HSE06 ΔSCF on r2SCAN+rVV10 geometries run on a-Al2O3 functionalized with OH at 7.2 groups/nm², Cl atom (bonded to W; one of 4 alike) of intact adsorbed WOCl4, 0.90 nm⁻² coverage (remark: not checked against measurements; one small patch, and a learned potential made the glass; the surface is metastable, as it has a lower form; a bond of the surface opens) finished: chemical shift ΔE_b of the chlorine 2p3/2 binding energy relative to chlorine bonded to tungsten in WOCl4 vapour = -1.84 eV
r2SCAN with semicore states run on low-density amorphous structure of InGaZnO4 at 5.24 grams per cubic centimetre, O atom (bonded to 1 In and 2 Ga at 1.83 to 2.07 Å), defect-free, melt-quenched sample 4 (remark: such values missed their lab check; a learned potential made the glass) finished: C_Q (e²qQ/h) of ¹⁷O = 4.70 MHz
rev-vdW-DF2//r2SCAN+rVV10 run on Hf(NEtMe)4 adsorbed on α-cristobalite SiO2(101) with 4.9 single silanols per nm², molecular adsorption, coverage 0.61 nm⁻² (remark: the same calculation in r2SCAN+rVV10 missed its lab check; at best metastable, as a reacted form is lower in r2SCAN+rVV10) finished: E_ad (negative values indicate attraction to the surface) = -0.96 eV
r2SCAN+SOC run on tetragonal SnNi2Zr2 (P4_2/mnm), structure optimized with r2SCAN finished: ballistic conductance per unit area across the (001) plane = 0.357 ×10¹⁵ S/m², ballistic conductance per unit area across the (100) plane = 0.254 ×10¹⁵ S/m², ballistic conductance per unit area across the (110) plane = 0.245 ×10¹⁵ S/m², ballistic conductance per unit area across the (101) plane = 0.316 ×10¹⁵ S/m², ballistic conductance per unit area across the (111) plane = 0.301 ×10¹⁵ S/m²
r²SCAN run on amorphous In-Ga-Zn-O (In:Ga:Zn = 1:3:2), O atom (bonded to 3 Ga and 1 Zn; to 2 Ga and 1 Zn without the defect; 2.51 Å from the defect) at an O vacancy holding two H (charge 0; as two H on metals; the missing O was bonded to 2 Ga and 1 Zn; nearest metals Ga at 1.9 Å, Ga at 2.0 Å, Zn at 2.2 Å, Ga at 3.1 Å and Ga at 3.2 Å) (remark: not checked against measurements; a learned potential made the glass; with the core hole its sign may differ) finished: initial-state O 1s core-level shift (CLS) from the mean O binding energy in the defect-free film = -0.20 eV, initial-state O 1s core-level shift (CLS) from the same atom's binding energy in the pristine structure = -0.04 eV
r2SCAN with semicore states run on amorphous In-Ga-Zn-O (In:Ga:Zn = 4:2:3), O atom (bonded to 1 In, 1 Ga and 2 Zn at 1.84 to 2.41 Å), defect-free, melt-quenched sample 1 (remark: such values missed their lab check; a learned potential made the glass; the sign means little, as η is near 1) finished: C_Q (e²qQ/h) of ¹⁷O = -2.95 MHz
r2SCAN+rVV10 run on polar orthorhombic (Pca21) ZrO2 with Ge on 6.25% of the cation sites, (001) film at +2% biaxial strain, one quasi-random Zr30Ge2O64 cell, lowest unconstrained path found for polarization reversal in 32 formula units finished: V/N_cation at the transition state = 34.86 Å^3, theoretical bandgap (at the transition state) = 4.38 eV
B3LYP-D4/C-PCM with no outer waters run on [Cu(C3H3O4)(H2O)4]+ in aqueous media, square pyramidal, doublet, ligand bound by 1 carboxyl O, protonated at carboxyl O; ligand, in any protonation state: malonate finished: Cu–O(carboxyl) bond length = 1.948 Å, shortest Cu–O_w bond distance = 2.004 Å, maximum Cu–O(water) bond length = 2.262 Å
r²SCAN run on Pbca ZrO2 with 12.5% Nb on the cation sublattice and 3.12% of the cation sites left vacant for charge compensation, no applied stress, one SQS realization with cell contents Zr27Nb4O64 (remark: not checked against measurements) finished: relative energy with respect to the ferroelectric Pca2_1 phase = -10.5 meV per formula unit
scalar-relativistic Hartree-Fock run on an isolated pair of neutral O and I atoms, lowest electronic state found, head-on collision, by centre-of-mass energy (remark: not checked against measurements) finished: classical turning point at 1000 eV = 0.4756 Å, classical turning point at 3000 eV = 0.3076 Å
RPBE on rescaled r2SCAN geometries run on cubic copper (Fm-3m), (100) cleavage through a layer of substitutional Sn on Cu sites, Γ_Sn = 3.92 nm⁻² (1 per 4 primitive 2D cells), cell charge q = 0, cleaved between atomic planes spaced by 1.79 Å (remark: not checked against measurements) finished: relaxed work of separation W_sep (both surfaces combined) = 1.789 J/m²
HSE06 run on silicon, Ti interstitial defect, charge +1, spin 3/2, about Td symmetry, nucleus: Si with 4 Si at 2.35 to 2.36 Å, 4.53 Å from the atom with the most spin, mean of 12 alike (remark: the isotropic part lacks core polarization) finished: isotropic HFCC of ²⁹Si = -2.02 MHz, anisotropic ²⁹Si hyperfine constant b (A∥ = a + 2b) = -0.13 MHz
transition-state theory on r2SCAN+rVV10 run on bare Mo(110) surface, reaction Mo(CO)6 → Mo(CO)5* + CO* at a full inhibitor layer of butyl(dimethylamino)dimethylsilane (bound by SiMe2(nBu)(NMe2) → SiC8H20N* + ½ H2; 2.0 per nm²), less one molecule per cell,, 1.54 nm² supercell, gas pressure 10 Pa (remark: not checked against measurements; with estimated vibrations) finished: log10 of net reaction events per site per second at 150 °C, disregarding competing reactions = 4.2, log10 of net reaction events per site per second at 250 °C, disregarding competing reactions = 4.2, log10 of net reaction events per site per second at 350 °C, disregarding competing reactions = 4.1
r2SCAN+rVV10 run on wurtzite-structure (B4) CoO(0001) with 5.7 bridging OH per nm², standing in for the native oxide of cobalt, reaction MoO2Cl2 → MoO2Cl* + Cl* at a full inhibitor layer of acetic acid (bound by AcOH + OH* → C2H3O2* + H2O; 5.7 per nm²), 1.40 nm² supercell (remark: not checked against measurements; from a constrained structure, not a true saddle; its electronic state is in doubt) finished: transition-state energy relative to the adsorbed state = 0.85 eV
r2SCAN with HSE06 band edges run on HfZrO4 (P21), P on Hf's site, an ordered alloy (remark: this method missed its lab check) finished: highest stable charge q = 1 e, q_min (lowest stable charge state) = -1 e
r2SCAN+rVV10 with PBEsol's Born charges and ε∞ run on NaCl-type MgO with 2 Be substituted for Mg per 16 formula units, one quasi-random cell, (001) film clamped to the lattice of VN, space group P1, pseudocubic axes a ≤ b, single domain at 0 K and fixed strain (remark: this method missed its lab check; r2SCAN+rVV10 misses the rise in permittivity seen in real (Be,Mg)O films) finished: mean static dielectric constant ε_0 = 9.72, static dielectric constant perpendicular to the film = 10.9, static k-value in the a direction = 8.60, static permittivity in the b direction = 9.61, static dielectric constant along c = 10.9